DFT results

crystal & space group & system & method & result \\
\hline
caesium aluminium hydride & I4$_1$/amd, tetragonal & - & r2SCAN meta-GGA & strongest Raman line between 1500 and 3000 cm⁻¹ 1821 cm⁻¹; scattering efficiency of the strongest Raman line between 1500 and 3000 cm⁻¹ 368.5 10⁻⁹ per cm and steradian; scattering efficiency of all the Raman lines between 1500 and 3000 cm⁻¹, longitudinal ones aside 516.7 10⁻⁹ per cm and steradian; share of the strongest Raman line between 1500 and 3000 cm⁻¹ in the spectrum's area 57 % \\
SrRuH$_8$ & Ccce, orthorhombic & window: 1500 3000 & r2SCAN meta-GGA & strongest Raman line between 1500 and 3000 cm⁻¹ 2109 cm⁻¹; scattering efficiency of the strongest Raman line between 1500 and 3000 cm⁻¹ 1525.2 10⁻⁹ per cm and steradian; scattering efficiency of all the Raman lines between 1500 and 3000 cm⁻¹, longitudinal ones aside 2265.2 10⁻⁹ per cm and steradian; share of the strongest Raman line between 1500 and 3000 cm⁻¹ in the spectrum's area 38 %; highest vibration at Γ, without the longitudinal shift 2109 cm⁻¹ \\